Calculated properties

Task: estimate the r2SCAN+D4 result for triclinic C20H19O4NS (space group P1, no. 1).
Answer: crystallographic density Dx 1.41 g/cm3 and E_compound − E_competing phases 191 meV per atom

Q: What does DFT-r2SCAN give for rhombohedral UCo5 (space group R-3m, no. 166)?
A: The crystallographic density Dx is 11.23 g/cm3, the E_compound − E_competing phases is 35 meV per atom, the cohesive energy Ec is 4.87 eV per atom and the D(EF) is 0.85 per eV per atom.

Task: estimate the r2SCAN+rVV10 result for tetragonal CoGa2 (space group I4/mcm, no. 140).
Answer: crystallographic density Dx 7.92 g/cm3, E_compound − E_competing phases 86 meV per atom, cohesive energy Ec 3.79 eV per atom and D(EF) 0.34 per eV per atom

Q: What does DFT-r2SCAN give for tetragonal MgCoZn (space group P4122, no. 91)?
A: The crystallographic density Dx is 5.66 g/cm3, the E_compound − E_competing phases is 1 meV per atom, the cohesive energy Ec is 2.72 eV per atom and the D(EF) is 0.37 per eV per atom.

Q: What does DFT-r2SCAN give for Cu3PS4 (space group Pmn21)?
A: The crystallographic density Dx is 4.24 g/cm3, the E_compound − E_competing phases is -63 meV per atom and the cohesive energy Ec is 3.72 eV per atom.

Q: What does DFT-r2SCAN give for orthorhombic Na2O2 (space group Immm, no. 71)?
A: The crystallographic density Dx is 2.51 g/cm3, the E_compound − E_competing phases is 10 meV per atom and the cohesive energy Ec is 3.15 eV per atom.
In experiments on Na2O2 (hexagonal, P-62m), the density is 2.6 g/cm³.

Task: estimate the DFT-r2SCAN result for monoclinic ordered Ta0.5Nb0.5O2 (space group P21, no. 4).
Answer: crystallographic density Dx 8.00 g/cm3, E_compound − E_competing phases 47 meV per atom and cohesive energy Ec 7.13 eV per atom

Q: What does r2SCAN+rVV10 give for SrAu2Se2 (space group I41/amd)?
A: The crystallographic density Dx is 8.13 g/cm3, the E_compound − E_competing phases is 64 meV per atom and the cohesive energy Ec is 3.92 eV per atom.

Q: What does DFT-r2SCAN give for rhombohedral La2CCl (space group R-3m, no. 166)?
A: The crystallographic density Dx is 5.71 g/cm3, the E_compound − E_competing phases is -39 meV per atom, the cohesive energy Ec is 5.45 eV per atom and the D(EF) is 0.41 per eV per atom.

Task: estimate the DFT-r2SCAN result for rhombohedral MgCN2 (space group R-3m, no. 166).
Answer: crystallographic density Dx 2.46 g/cm3, E_compound − E_competing phases -317 meV per atom and cohesive energy Ec 5.48 eV per atom

Task: estimate the DFT-r2SCAN result for tetragonal Li2PbSiO4 (space group I-42m, no. 121).
Answer: crystallographic density Dx 5.66 g/cm3, E_compound − E_competing phases 40 meV per atom and cohesive energy Ec 5.07 eV per atom

Q: What does DFT-r2SCAN give for YRuO3 (space group Pnma)?
A: The crystallographic density Dx is 6.91 g/cm3, the E_compound − E_competing phases is 76 meV per atom and the cohesive energy Ec is 6.23 eV per atom.